DFT results

CdZn2HgSeTe3 (Cm, No. 8)
functional: HSE06
remark: doubtful: it includes the strain energy of another functional's geometry
energy of mixing from CdHg3SeTe3 and CdZn3SeTe3 in the R3m structure: 3.153 meV/atom